Calculated properties

## In₂SiO₅ (space group Pnnm, no. 58)
DFT-r2SCAN results
electrons per atom (filled shells, In 5s): 0.5
band centre from the valence band top (filled shells, In 5s): -5.01 eV
electrons per atom (filled shells, In 5p): 0.7
band centre from the valence band top (filled shells, In 5p): -3.30 eV
electrons per atom (filled shells, Si 3p): 0.9
band centre from the valence band top (filled shells, Si 3p): -4.06 eV